Relaxed structures from a DFT study of an adlayer of MoO3 on Mo(111)

They can include metastable forms and reference structures, such as a clean host or a free molecule. Learned potentials proposed many of the starting structures, and made any amorphous part.

A slab (Mo87O9), relaxed in rev-vdW-DF2 with the first 42 atoms held:
96
Lattice="11.7814 0 0 -5.8907 10.203 0 0 0 27.5" pbc="T T F"
Mo 9.257 0.486 6
Mo 1.683 1.943 6
Mo 5.891 3.401 6
Mo -1.683 4.859 6
Mo 2.525 6.316 6
Mo 6.732 7.774 6
Mo -0.841 9.231 6
Mo 6.732 0.972 6.909
Mo -0.841 2.429 6.909
Mo 3.366 3.887 6.909
Mo 7.574 5.344 6.909
Mo 0 6.802 6.909
Mo 4.208 8.26 6.909
Mo -3.366 9.717 6.909
Mo 0 0 7.818
Mo 4.208 1.458 7.818
Mo 8.415 2.915 7.818
Mo 0.842 4.373 7.818
Mo 5.049 5.83 7.818
Mo -2.525 7.288 7.818
Mo 1.683 8.745 7.818
Mo 9.257 0.486 8.727
Mo 1.683 1.943 8.727
Mo 5.891 3.401 8.727
Mo -1.683 4.859 8.727
Mo 2.525 6.316 8.727
Mo 6.732 7.774 8.727
Mo -0.841 9.231 8.727
Mo 6.732 0.972 9.636
Mo -0.841 2.429 9.636
Mo 3.366 3.887 9.636
Mo 7.574 5.344 9.636
Mo 0 6.802 9.636
Mo 4.208 8.26 9.636
Mo -3.366 9.717 9.636
Mo 0 0 10.545
Mo 4.208 1.458 10.545
Mo 8.415 2.915 10.545
Mo 0.842 4.373 10.545
Mo 5.049 5.83 10.545
Mo -2.525 7.288 10.545
Mo 1.683 8.745 10.545
Mo 5.897 3.411 11.443
Mo -1.695 4.86 11.442
Mo 6.736 7.764 11.44
Mo 9.241 0.497 11.479
Mo 1.686 1.942 11.454
Mo 2.543 6.324 11.48
Mo -0.842 9.211 11.476
Mo 6.719 0.957 12.376
Mo -0.828 2.445 12.367
Mo 3.376 3.861 12.361
Mo 7.575 5.341 12.407
Mo 0.017 6.789 12.378
Mo 4.203 8.271 12.38
Mo -3.393 9.714 12.365
Mo 11.757 0.028 13.243
Mo 4.193 1.418 13.242
Mo 0.878 4.371 13.244
Mo 8.407 2.913 13.334
Mo 5.051 5.833 13.335
Mo -2.525 7.279 13.33
Mo 1.678 8.744 13.322
Mo 9.28 0.483 14.204
Mo 1.68 1.937 14.248
Mo 5.86 3.336 14.174
Mo -1.623 4.858 14.177
Mo 2.513 6.29 14.201
Mo 6.691 7.821 14.177
Mo -0.858 9.245 14.204
Mo 6.694 0.911 15.117
Mo -0.82 2.493 15.091
Mo 3.414 3.825 15.088
Mo 0.066 6.791 15.116
Mo 4.166 8.317 15.122
Mo -3.443 9.697 15.087
Mo 7.566 5.336 15.194
Mo 1.676 8.741 15.815
Mo -0.072 0.157 15.931
Mo 4.096 1.309 15.931
Mo 8.379 2.98 15.937
Mo 1.013 4.348 15.928
Mo 5.121 5.815 15.939
Mo -2.575 7.219 15.931
Mo 5.774 3.2 16.735
Mo -1.468 4.851 16.736
Mo 6.621 7.963 16.737
O 7.177 1.761 16.971
O 10.074 2.861 16.968
O 4.172 4.406 16.967
O -0.918 6.785 16.964
O 4.675 7.466 16.97
O -3.316 8.748 16.964
O 4.555 1.797 17.62
O 0.358 4.498 17.617
O 6.016 9.719 17.62

A slab (Mo87O9), relaxed in rev-vdW-DF2 with the first 42 atoms held:
96
Lattice="11.7814 0 0 -5.8907 10.203 0 0 0 27.5" pbc="T T F"
Mo 9.257 0.486 6
Mo 1.683 1.943 6
Mo 5.891 3.401 6
Mo -1.683 4.859 6
Mo 2.525 6.316 6
Mo 6.732 7.774 6
Mo -0.841 9.231 6
Mo 6.732 0.972 6.909
Mo -0.841 2.429 6.909
Mo 3.366 3.887 6.909
Mo 7.574 5.344 6.909
Mo 0 6.802 6.909
Mo 4.208 8.26 6.909
Mo -3.366 9.717 6.909
Mo 0 0 7.818
Mo 4.208 1.458 7.818
Mo 8.415 2.915 7.818
Mo 0.842 4.373 7.818
Mo 5.049 5.83 7.818
Mo -2.525 7.288 7.818
Mo 1.683 8.745 7.818
Mo 9.257 0.486 8.727
Mo 1.683 1.943 8.727
Mo 5.891 3.401 8.727
Mo -1.683 4.859 8.727
Mo 2.525 6.316 8.727
Mo 6.732 7.774 8.727
Mo -0.841 9.231 8.727
Mo 6.732 0.972 9.636
Mo -0.841 2.429 9.636
Mo 3.366 3.887 9.636
Mo 7.574 5.344 9.636
Mo 0 6.802 9.636
Mo 4.208 8.26 9.636
Mo -3.366 9.717 9.636
Mo 0 0 10.545
Mo 4.208 1.458 10.545
Mo 8.415 2.915 10.545
Mo 0.842 4.373 10.545
Mo 5.049 5.83 10.545
Mo -2.525 7.288 10.545
Mo 1.683 8.745 10.545
Mo 5.888 3.411 11.446
Mo 6.73 7.763 11.446
Mo 9.245 0.501 11.471
Mo 1.684 1.942 11.458
Mo -1.696 4.858 11.471
Mo 2.545 6.318 11.483
Mo -0.853 9.23 11.47
Mo 0.004 6.807 12.296
Mo 6.717 0.957 12.384
Mo -0.842 2.437 12.373
Mo 3.364 3.86 12.383
Mo 7.568 5.348 12.398
Mo 4.207 8.273 12.38
Mo -3.385 9.704 12.362
Mo 0.858 4.393 13.25
Mo 11.766 0.003 13.255
Mo 4.185 1.431 13.265
Mo 8.373 2.912 13.323
Mo 5.04 5.824 13.345
Mo -2.514 7.285 13.315
Mo 1.671 8.751 13.266
Mo 9.246 0.451 14.223
Mo 1.668 1.907 14.231
Mo 5.849 3.344 14.182
Mo -1.659 4.849 14.163
Mo 2.531 6.317 14.161
Mo 6.719 7.799 14.182
Mo -0.863 9.252 14.211
Mo -0.851 2.513 14.973
Mo 0.028 6.78 14.963
Mo 6.74 0.901 15.149
Mo 3.297 3.85 15.145
Mo 4.135 8.305 15.133
Mo -3.417 9.665 15.105
Mo 7.599 5.351 15.155
Mo 8.42 2.978 15.842
Mo 11.666 0.186 15.915
Mo 4.09 1.343 15.929
Mo 0.849 4.318 15.911
Mo 5.132 5.805 15.922
Mo -2.512 7.195 16.04
Mo 1.635 8.72 15.951
Mo 5.759 3.227 16.727
Mo 6.588 7.977 16.733
O 7.211 1.872 16.991
O 4.156 4.42 16.984
O 4.662 7.461 16.971
O -3.379 8.761 16.958
Mo 0.065 6.68 17.458
O 4.547 1.833 17.621
O 5.974 9.736 17.605
O 0.686 4.954 17.732
O 1.225 8.112 17.743
O -1.694 6.892 17.852

A slab (Mo87O9), relaxed in rev-vdW-DF2 with the first 42 atoms held:
96
Lattice="11.7814 0 0 -5.8907 10.203 0 0 0 27.5" pbc="T T F"
Mo 9.257 0.486 6
Mo 1.683 1.943 6
Mo 5.891 3.401 6
Mo -1.683 4.859 6
Mo 2.525 6.316 6
Mo 6.732 7.774 6
Mo -0.841 9.231 6
Mo 6.732 0.972 6.909
Mo -0.841 2.429 6.909
Mo 3.366 3.887 6.909
Mo 7.574 5.344 6.909
Mo 0 6.802 6.909
Mo 4.208 8.26 6.909
Mo -3.366 9.717 6.909
Mo 0 0 7.818
Mo 4.208 1.458 7.818
Mo 8.415 2.915 7.818
Mo 0.842 4.373 7.818
Mo 5.049 5.83 7.818
Mo -2.525 7.288 7.818
Mo 1.683 8.745 7.818
Mo 9.257 0.486 8.727
Mo 1.683 1.943 8.727
Mo 5.891 3.401 8.727
Mo -1.683 4.859 8.727
Mo 2.525 6.316 8.727
Mo 6.732 7.774 8.727
Mo -0.841 9.231 8.727
Mo 6.732 0.972 9.636
Mo -0.841 2.429 9.636
Mo 3.366 3.887 9.636
Mo 7.574 5.344 9.636
Mo 0 6.802 9.636
Mo 4.208 8.26 9.636
Mo -3.366 9.717 9.636
Mo 0 0 10.545
Mo 4.208 1.458 10.545
Mo 8.415 2.915 10.545
Mo 0.842 4.373 10.545
Mo 5.049 5.83 10.545
Mo -2.525 7.288 10.545
Mo 1.683 8.745 10.545
Mo 9.253 0.48 11.454
Mo 1.685 1.942 11.466
Mo 5.891 3.403 11.466
Mo -1.684 4.856 11.465
Mo 2.52 6.321 11.454
Mo 6.734 7.773 11.464
Mo -0.838 9.233 11.455
Mo 6.728 0.979 12.382
Mo -0.85 2.423 12.394
Mo 3.369 3.893 12.394
Mo 7.574 5.342 12.395
Mo -0.011 6.792 12.384
Mo 4.218 8.251 12.385
Mo -3.36 9.705 12.394
Mo 4.217 1.468 13.256
Mo 8.4 2.908 13.27
Mo 0.825 4.375 13.254
Mo 5.049 5.843 13.268
Mo -2.515 7.276 13.267
Mo 1.68 8.744 13.259
Mo 5.89 10.184 13.256
Mo 9.254 0.478 14.217
Mo 1.681 1.942 14.222
Mo 2.517 6.313 14.218
Mo -0.843 9.23 14.216
Mo 5.904 3.396 14.257
Mo -1.694 4.867 14.253
Mo 6.721 7.759 14.256
Mo -0.83 2.437 14.997
Mo 3.367 3.865 15
Mo 7.569 5.342 15.014
Mo -3.389 9.717 15
Mo 6.699 1.061 15.121
Mo -0.073 6.727 15.119
Mo 4.297 8.233 15.12
Mo 1.674 8.742 15.757
Mo 0.023 0.059 15.876
Mo 4.133 1.448 15.876
Mo 8.472 2.941 15.895
Mo 0.875 4.311 15.878
Mo 5.032 5.757 15.895
Mo -2.586 7.324 15.898
Mo 9.132 0.353 16.949
Mo 2.459 6.478 16.949
Mo -0.681 9.193 16.948
O 7.024 0.094 17.049
O 0.598 7.495 17.045
O 3.292 8.435 17.047
O 10.938 0.239 17.566
O 4.407 0.611 17.568
O 8.761 2.115 17.591
O 1.457 4.972 17.569
O 4.172 5.92 17.589
O -2.016 7.986 17.594

A slab (Mo87O9), relaxed in rev-vdW-DF2 with the first 42 atoms held:
96
Lattice="11.7814 0 0 -5.8907 10.203 0 0 0 27.5" pbc="T T F"
Mo 9.257 0.486 6
Mo 1.683 1.943 6
Mo 5.891 3.401 6
Mo -1.683 4.859 6
Mo 2.525 6.316 6
Mo 6.732 7.774 6
Mo -0.841 9.231 6
Mo 6.732 0.972 6.909
Mo -0.841 2.429 6.909
Mo 3.366 3.887 6.909
Mo 7.574 5.344 6.909
Mo 0 6.802 6.909
Mo 4.208 8.26 6.909
Mo -3.366 9.717 6.909
Mo 0 0 7.818
Mo 4.208 1.458 7.818
Mo 8.415 2.915 7.818
Mo 0.842 4.373 7.818
Mo 5.049 5.83 7.818
Mo -2.525 7.288 7.818
Mo 1.683 8.745 7.818
Mo 9.257 0.486 8.727
Mo 1.683 1.943 8.727
Mo 5.891 3.401 8.727
Mo -1.683 4.859 8.727
Mo 2.525 6.316 8.727
Mo 6.732 7.774 8.727
Mo -0.841 9.231 8.727
Mo 6.732 0.972 9.636
Mo -0.841 2.429 9.636
Mo 3.366 3.887 9.636
Mo 7.574 5.344 9.636
Mo 0 6.802 9.636
Mo 4.208 8.26 9.636
Mo -3.366 9.717 9.636
Mo 0 0 10.545
Mo 4.208 1.458 10.545
Mo 8.415 2.915 10.545
Mo 0.842 4.373 10.545
Mo 5.049 5.83 10.545
Mo -2.525 7.288 10.545
Mo 1.683 8.745 10.545
Mo 5.889 3.416 11.442
Mo 6.728 7.762 11.438
Mo 9.243 0.498 11.475
Mo 1.684 1.939 11.454
Mo -1.69 4.858 11.456
Mo 2.543 6.328 11.482
Mo -0.842 9.22 11.474
Mo 6.719 0.961 12.375
Mo -0.844 2.439 12.372
Mo 3.377 3.863 12.371
Mo 7.569 5.34 12.402
Mo 0.005 6.798 12.388
Mo 4.213 8.275 12.383
Mo -3.39 9.706 12.354
Mo 11.764 0.017 13.249
Mo 0.875 4.375 13.229
Mo 4.192 1.42 13.254
Mo 8.385 2.922 13.308
Mo 5.045 5.83 13.339
Mo -2.539 7.28 13.299
Mo 1.683 8.761 13.317
Mo 9.258 0.502 14.224
Mo 1.679 1.925 14.226
Mo 5.877 3.33 14.184
Mo -1.657 4.862 14.197
Mo 2.527 6.298 14.185
Mo 6.724 7.81 14.172
Mo -0.891 9.238 14.228
Mo -0.838 2.515 14.976
Mo 0.045 6.79 15.007
Mo 6.704 0.91 15.125
Mo 3.365 3.846 15.109
Mo 4.178 8.322 15.114
Mo -3.432 9.692 15.086
Mo 7.558 5.34 15.175
Mo 1.622 8.685 15.79
Mo -0.113 0.215 15.915
Mo 4.078 1.334 15.926
Mo 0.896 4.37 15.86
Mo 5.128 5.818 15.917
Mo 8.416 2.979 16.005
Mo -2.552 7.195 16.001
Mo 5.77 3.196 16.734
Mo 6.632 8.006 16.725
O -3.33 8.803 16.948
O 7.139 1.745 16.966
O 4.18 4.415 16.966
O 4.696 7.48 16.953
Mo -1.542 4.828 17.202
O 4.525 1.827 17.62
O 5.997 9.746 17.598
O 0.24 4.522 17.673
O 9.16 3.479 17.788
O -2.029 6.492 17.785

A slab (Mo88O12), relaxed in rev-vdW-DF2 with the first 42 atoms held:
100
Lattice="11.7814 0 0 -5.8907 10.203 0 0 0 27.5" pbc="T T F"
Mo 9.257 0.486 6
Mo 1.683 1.943 6
Mo 5.891 3.401 6
Mo -1.683 4.859 6
Mo 2.525 6.316 6
Mo 6.732 7.774 6
Mo -0.841 9.231 6
Mo 6.732 0.972 6.909
Mo -0.841 2.429 6.909
Mo 3.366 3.887 6.909
Mo 7.574 5.344 6.909
Mo 0 6.802 6.909
Mo 4.208 8.26 6.909
Mo -3.366 9.717 6.909
Mo 0 0 7.818
Mo 4.208 1.458 7.818
Mo 8.415 2.915 7.818
Mo 0.842 4.373 7.818
Mo 5.049 5.83 7.818
Mo -2.525 7.288 7.818
Mo 1.683 8.745 7.818
Mo 9.257 0.486 8.727
Mo 1.683 1.943 8.727
Mo 5.891 3.401 8.727
Mo -1.683 4.859 8.727
Mo 2.525 6.316 8.727
Mo 6.732 7.774 8.727
Mo -0.841 9.231 8.727
Mo 6.732 0.972 9.636
Mo -0.841 2.429 9.636
Mo 3.366 3.887 9.636
Mo 7.574 5.344 9.636
Mo 0 6.802 9.636
Mo 4.208 8.26 9.636
Mo -3.366 9.717 9.636
Mo 0 0 10.545
Mo 4.208 1.458 10.545
Mo 8.415 2.915 10.545
Mo 0.842 4.373 10.545
Mo 5.049 5.83 10.545
Mo -2.525 7.288 10.545
Mo 1.683 8.745 10.545
Mo 1.685 1.952 11.449
Mo 5.897 3.394 11.446
Mo -0.852 9.23 11.448
Mo 9.266 0.485 11.473
Mo -1.683 4.859 11.467
Mo 2.52 6.324 11.471
Mo 6.728 7.766 11.472
Mo 4.206 8.258 12.312
Mo 6.75 0.948 12.384
Mo -0.82 2.442 12.376
Mo 3.371 3.906 12.379
Mo 7.576 5.313 12.377
Mo -0.025 6.81 12.376
Mo -3.394 9.711 12.382
Mo -0.002 0.006 13.295
Mo 4.207 1.457 13.253
Mo 8.45 2.904 13.277
Mo 0.828 4.409 13.278
Mo 5.055 5.822 13.293
Mo -2.555 7.255 13.277
Mo 1.673 8.737 13.295
Mo 9.296 0.521 14.193
Mo 1.694 1.984 14.171
Mo 5.917 3.359 14.171
Mo 2.467 6.329 14.193
Mo 6.739 7.715 14.194
Mo -0.891 9.219 14.172
Mo -1.684 4.854 14.28
Mo 4.201 8.255 14.948
Mo 6.816 0.891 15.122
Mo 3.385 3.999 15.123
Mo -3.481 9.676 15.118
Mo -0.743 2.424 15.159
Mo 7.519 5.252 15.153
Mo -0.053 6.889 15.16
Mo 4.201 1.453 15.771
Mo 8.569 2.845 15.897
Mo 0.814 4.541 15.897
Mo -2.671 7.176 15.895
Mo 4.978 5.862 15.998
Mo 1.74 8.786 15.996
Mo 5.89 10.126 15.996
Mo 1.886 2.15 16.846
Mo 5.959 3.115 16.845
Mo -1.134 9.302 16.845
O 2.989 0.33 17.046
O 5.776 0.967 17.048
O -0.036 1.671 16.974
O 3.835 3.063 17.047
O 6.514 5.018 16.966
O 0.242 7.877 16.971
Mo 4.204 8.257 17.476
O 7.742 2.824 17.569
O 1.249 3.84 17.571
O -2.278 7.904 17.568
O 4.573 6.509 17.836
O 2.505 8.814 17.834
O 5.536 9.446 17.836

A slab (Mo88O12), relaxed in rev-vdW-DF2 with the first 42 atoms held:
100
Lattice="11.7814 0 0 -5.8907 10.203 0 0 0 27.5" pbc="T T F"
Mo 9.257 0.486 6
Mo 1.683 1.943 6
Mo 5.891 3.401 6
Mo -1.683 4.859 6
Mo 2.525 6.316 6
Mo 6.732 7.774 6
Mo -0.841 9.231 6
Mo 6.732 0.972 6.909
Mo -0.841 2.429 6.909
Mo 3.366 3.887 6.909
Mo 7.574 5.344 6.909
Mo 0 6.802 6.909
Mo 4.208 8.26 6.909
Mo -3.366 9.717 6.909
Mo 0 0 7.818
Mo 4.208 1.458 7.818
Mo 8.415 2.915 7.818
Mo 0.842 4.373 7.818
Mo 5.049 5.83 7.818
Mo -2.525 7.288 7.818
Mo 1.683 8.745 7.818
Mo 9.257 0.486 8.727
Mo 1.683 1.943 8.727
Mo 5.891 3.401 8.727
Mo -1.683 4.859 8.727
Mo 2.525 6.316 8.727
Mo 6.732 7.774 8.727
Mo -0.841 9.231 8.727
Mo 6.732 0.972 9.636
Mo -0.841 2.429 9.636
Mo 3.366 3.887 9.636
Mo 7.574 5.344 9.636
Mo 0 6.802 9.636
Mo 4.208 8.26 9.636
Mo -3.366 9.717 9.636
Mo 0 0 10.545
Mo 4.208 1.458 10.545
Mo 8.415 2.915 10.545
Mo 0.842 4.373 10.545
Mo 5.049 5.83 10.545
Mo -2.525 7.288 10.545
Mo 1.683 8.745 10.545
Mo 5.892 3.399 11.449
Mo -0.838 9.23 11.446
Mo 9.261 0.484 11.452
Mo 1.683 1.952 11.457
Mo -1.685 4.848 11.471
Mo 2.515 6.323 11.479
Mo 6.73 7.777 11.467
Mo 6.76 0.95 12.381
Mo -0.826 2.421 12.372
Mo 3.352 3.908 12.378
Mo 7.561 5.332 12.374
Mo -0.012 6.8 12.381
Mo 4.191 8.258 12.366
Mo -3.367 9.702 12.369
Mo 4.22 1.466 13.234
Mo 0.006 0 13.288
Mo 8.43 2.889 13.291
Mo 0.818 4.386 13.292
Mo 5.016 5.834 13.262
Mo -2.529 7.26 13.261
Mo 1.68 8.726 13.314
Mo 9.284 0.477 14.187
Mo 1.679 1.962 14.182
Mo 5.876 3.413 14.173
Mo -1.688 4.857 14.237
Mo 6.706 7.777 14.198
Mo -0.855 9.204 14.176
Mo 2.498 6.346 14.262
Mo 7.53 5.33 14.979
Mo 6.816 0.952 15.148
Mo -0.831 2.442 15.145
Mo 3.337 3.988 15.112
Mo 4.221 8.233 15.113
Mo -3.369 9.636 15.082
Mo -0.06 6.793 15.154
Mo 4.23 1.448 15.72
Mo 0.808 4.34 15.924
Mo 5.083 5.819 15.912
Mo -2.665 7.17 15.895
Mo 0.116 0.015 15.959
Mo 8.366 2.945 15.98
Mo 1.644 8.797 16.014
Mo -1.02 9.23 16.835
Mo 9.425 0.353 16.853
O 4.728 8.957 16.946
O 3.181 0.234 17.027
O 5.779 1.051 17.027
Mo 1.881 1.9 16.986
O 9.984 2.23 17.005
O 3.693 2.982 17.026
Mo 5.775 3.264 16.983
O 0.283 7.71 16.989
O 1.114 3.535 17.617
O 5.344 5.01 17.614
O -2.208 7.843 17.569
O 0.669 0.673 17.706
O 7.484 3.105 17.71
O 2.3 9.414 17.729

A slab (Mo88O12), relaxed in rev-vdW-DF2 with the first 42 atoms held:
100
Lattice="11.7814 0 0 -5.8907 10.203 0 0 0 27.5" pbc="T T F"
Mo 9.257 0.486 6
Mo 1.683 1.943 6
Mo 5.891 3.401 6
Mo -1.683 4.859 6
Mo 2.525 6.316 6
Mo 6.732 7.774 6
Mo -0.841 9.231 6
Mo 6.732 0.972 6.909
Mo -0.841 2.429 6.909
Mo 3.366 3.887 6.909
Mo 7.574 5.344 6.909
Mo 0 6.802 6.909
Mo 4.208 8.26 6.909
Mo -3.366 9.717 6.909
Mo 0 0 7.818
Mo 4.208 1.458 7.818
Mo 8.415 2.915 7.818
Mo 0.842 4.373 7.818
Mo 5.049 5.83 7.818
Mo -2.525 7.288 7.818
Mo 1.683 8.745 7.818
Mo 9.257 0.486 8.727
Mo 1.683 1.943 8.727
Mo 5.891 3.401 8.727
Mo -1.683 4.859 8.727
Mo 2.525 6.316 8.727
Mo 6.732 7.774 8.727
Mo -0.841 9.231 8.727
Mo 6.732 0.972 9.636
Mo -0.841 2.429 9.636
Mo 3.366 3.887 9.636
Mo 7.574 5.344 9.636
Mo 0 6.802 9.636
Mo 4.208 8.26 9.636
Mo -3.366 9.717 9.636
Mo 0 0 10.545
Mo 4.208 1.458 10.545
Mo 8.415 2.915 10.545
Mo 0.842 4.373 10.545
Mo 5.049 5.83 10.545
Mo -2.525 7.288 10.545
Mo 1.683 8.745 10.545
Mo 5.887 3.393 11.443
Mo -0.842 9.238 11.449
Mo 9.257 0.485 11.452
Mo 1.693 1.947 11.461
Mo -1.689 4.843 11.468
Mo 2.517 6.326 11.472
Mo 6.727 7.77 11.463
Mo 6.753 0.957 12.386
Mo -0.825 2.418 12.392
Mo 3.367 3.906 12.382
Mo 7.549 5.334 12.357
Mo -0.026 6.796 12.365
Mo 4.188 8.259 12.351
Mo -3.364 9.704 12.379
Mo 4.22 1.46 13.285
Mo 8.411 2.903 13.297
Mo 0.839 4.392 13.275
Mo 5.02 5.856 13.264
Mo -2.554 7.246 13.256
Mo 1.661 8.726 13.303
Mo -5.881 10.187 13.275
Mo 9.275 0.455 14.183
Mo 1.73 1.959 14.196
Mo 5.888 3.445 14.163
Mo -1.716 4.869 14.227
Mo 2.469 6.347 14.239
Mo 6.703 7.758 14.209
Mo -0.869 9.188 14.184
Mo -0.808 2.425 15.02
Mo 3.363 3.997 15.122
Mo 7.491 5.302 15.099
Mo -0.102 6.753 15.129
Mo 4.183 8.3 15.091
Mo -3.384 9.652 15.088
Mo 6.823 0.925 15.18
Mo 4.33 1.459 15.81
Mo 0.062 0.083 15.943
Mo 8.497 2.842 15.948
Mo 0.775 4.318 15.904
Mo 4.944 5.973 15.907
Mo -2.717 7.172 15.939
Mo 1.571 8.748 16.036
Mo 5.781 3.534 16.828
Mo -1.094 9.052 16.773
O 4.705 9.037 16.94
O 3.24 0.189 17.023
Mo 9.274 0.326 16.995
Mo 1.929 1.91 16.971
O 3.717 3.021 17.042
O 7.607 4.334 16.963
O 0.236 7.583 16.996
O 5.998 1.559 17.067
O 1.117 3.528 17.591
O 5.19 5.233 17.6
O -2.352 7.727 17.647
O 0.67 0.731 17.684
O 9.083 2.021 17.675
O 2.225 9.252 17.771

A slab (Mo88O12), relaxed in rev-vdW-DF2 with the first 42 atoms held:
100
Lattice="11.7814 0 0 -5.8907 10.203 0 0 0 27.5" pbc="T T F"
Mo 9.257 0.486 6
Mo 1.683 1.943 6
Mo 5.891 3.401 6
Mo -1.683 4.859 6
Mo 2.525 6.316 6
Mo 6.732 7.774 6
Mo -0.841 9.231 6
Mo 6.732 0.972 6.909
Mo -0.841 2.429 6.909
Mo 3.366 3.887 6.909
Mo 7.574 5.344 6.909
Mo 0 6.802 6.909
Mo 4.208 8.26 6.909
Mo -3.366 9.717 6.909
Mo 0 0 7.818
Mo 4.208 1.458 7.818
Mo 8.415 2.915 7.818
Mo 0.842 4.373 7.818
Mo 5.049 5.83 7.818
Mo -2.525 7.288 7.818
Mo 1.683 8.745 7.818
Mo 9.257 0.486 8.727
Mo 1.683 1.943 8.727
Mo 5.891 3.401 8.727
Mo -1.683 4.859 8.727
Mo 2.525 6.316 8.727
Mo 6.732 7.774 8.727
Mo -0.841 9.231 8.727
Mo 6.732 0.972 9.636
Mo -0.841 2.429 9.636
Mo 3.366 3.887 9.636
Mo 7.574 5.344 9.636
Mo 0 6.802 9.636
Mo 4.208 8.26 9.636
Mo -3.366 9.717 9.636
Mo 0 0 10.545
Mo 4.208 1.458 10.545
Mo 8.415 2.915 10.545
Mo 0.842 4.373 10.545
Mo 5.049 5.83 10.545
Mo -2.525 7.288 10.545
Mo 1.683 8.745 10.545
Mo -1.684 4.86 11.446
Mo 9.254 0.49 11.474
Mo 1.678 1.948 11.453
Mo 5.896 3.402 11.452
Mo 2.523 6.31 11.476
Mo 6.737 7.773 11.476
Mo -0.844 9.226 11.454
Mo 6.75 0.964 12.378
Mo -0.836 2.43 12.377
Mo 3.36 3.899 12.373
Mo 7.578 5.334 12.378
Mo -0.008 6.799 12.377
Mo 4.208 8.257 12.383
Mo -3.378 9.701 12.377
Mo 4.207 1.455 13.223
Mo -0.006 0.009 13.277
Mo 8.418 2.906 13.292
Mo 0.841 4.38 13.293
Mo 5.061 5.824 13.28
Mo -2.536 7.285 13.296
Mo 1.671 8.733 13.28
Mo 9.253 0.465 14.236
Mo 1.666 1.941 14.183
Mo 5.892 3.41 14.181
Mo -1.683 4.856 14.183
Mo 2.539 6.316 14.239
Mo 6.717 7.782 14.24
Mo -0.835 9.215 14.182
Mo 4.205 8.257 15.008
Mo 6.808 0.939 15.105
Mo -0.861 2.405 15.128
Mo 3.35 3.964 15.103
Mo 7.558 5.362 15.13
Mo 0.024 6.797 15.132
Mo -3.435 9.665 15.102
Mo 4.203 1.454 15.697
Mo 11.747 0.02 15.925
Mo 5.08 5.84 15.923
Mo 1.67 8.708 15.927
Mo 8.325 2.869 15.967
Mo 0.916 4.318 15.97
Mo -2.519 7.377 15.97
Mo -1.686 4.85 16.72
O 3.148 0.262 17.035
O 5.763 1.142 17.038
Mo 1.851 1.895 16.986
O -1.651 2.916 17.002
O 3.693 2.962 17.036
Mo 5.754 3.271 16.988
O 8.402 5.793 16.998
O -0.031 5.856 17.001
Mo -0.893 9.409 16.988
O 0.541 0.663 17.625
O 5.34 5.02 17.626
O 0.826 8.889 17.628
O 7.464 3.053 17.702
O 1.187 3.484 17.705
O -1.939 8.038 17.703

A slab (Mo89O15), relaxed in rev-vdW-DF2 with the first 42 atoms held:
104
Lattice="11.7814 0 0 -5.8907 10.203 0 0 0 27.5" pbc="T T F"
Mo 9.257 0.486 6
Mo 1.683 1.943 6
Mo 5.891 3.401 6
Mo -1.683 4.859 6
Mo 2.525 6.316 6
Mo 6.732 7.774 6
Mo -0.841 9.231 6
Mo 6.732 0.972 6.909
Mo -0.841 2.429 6.909
Mo 3.366 3.887 6.909
Mo 7.574 5.344 6.909
Mo 0 6.802 6.909
Mo 4.208 8.26 6.909
Mo -3.366 9.717 6.909
Mo 0 0 7.818
Mo 4.208 1.458 7.818
Mo 8.415 2.915 7.818
Mo 0.842 4.373 7.818
Mo 5.049 5.83 7.818
Mo -2.525 7.288 7.818
Mo 1.683 8.745 7.818
Mo 9.257 0.486 8.727
Mo 1.683 1.943 8.727
Mo 5.891 3.401 8.727
Mo -1.683 4.859 8.727
Mo 2.525 6.316 8.727
Mo 6.732 7.774 8.727
Mo -0.841 9.231 8.727
Mo 6.732 0.972 9.636
Mo -0.841 2.429 9.636
Mo 3.366 3.887 9.636
Mo 7.574 5.344 9.636
Mo 0 6.802 9.636
Mo 4.208 8.26 9.636
Mo -3.366 9.717 9.636
Mo 0 0 10.545
Mo 4.208 1.458 10.545
Mo 8.415 2.915 10.545
Mo 0.842 4.373 10.545
Mo 5.049 5.83 10.545
Mo -2.525 7.288 10.545
Mo 1.683 8.745 10.545
Mo 1.677 1.954 11.448
Mo 5.904 3.399 11.445
Mo -0.85 9.217 11.447
Mo 9.263 0.501 11.477
Mo -1.683 4.86 11.46
Mo 2.509 6.313 11.475
Mo 6.741 7.76 11.476
Mo 4.207 8.257 12.294
Mo 6.755 0.951 12.37
Mo -0.821 2.46 12.405
Mo 3.368 3.911 12.364
Mo 7.593 5.307 12.404
Mo -0.04 6.797 12.405
Mo -3.394 9.704 12.367
Mo 4.208 1.454 13.207
Mo 11.762 0.022 13.277
Mo 8.451 2.923 13.313
Mo 0.81 4.401 13.316
Mo 5.077 5.829 13.277
Mo -2.541 7.245 13.315
Mo 1.666 8.717 13.278
Mo 9.304 0.527 14.177
Mo 1.683 1.979 14.164
Mo 5.919 3.377 14.162
Mo 2.461 6.331 14.178
Mo 6.742 7.709 14.177
Mo -0.878 9.21 14.164
Mo -1.685 4.854 14.28
Mo 4.202 8.255 14.901
Mo 6.808 0.885 15.049
Mo 3.398 3.991 15.048
Mo -3.48 9.692 15.044
Mo -0.697 2.358 15.371
Mo 7.435 5.25 15.37
Mo -0.015 6.959 15.369
Mo 4.203 1.453 15.697
Mo 8.461 2.755 15.975
Mo 0.954 4.491 15.979
Mo 4.897 5.863 15.963
Mo -2.69 7.32 15.976
Mo 1.78 8.853 15.963
Mo 5.927 10.062 15.959
Mo 1.951 2.158 16.876
Mo 5.94 3.055 16.874
Mo -1.69 4.855 16.866
Mo -1.168 9.353 16.872
O 2.986 0.379 17.011
O 5.744 0.936 17.01
O 3.882 3.048 17.011
O 0.204 1.448 17.126
O 6.2 4.925 17.119
O 0.319 8.188 17.119
O -1.675 3.002 17.179
O -3.296 5.774 17.182
O -0.09 5.786 17.181
Mo 4.203 8.259 17.448
O 7.597 2.693 17.686
O 1.436 3.774 17.69
O -2.311 8.098 17.687
O 4.34 6.484 17.791
O 2.597 9.03 17.789
O 5.671 9.265 17.79
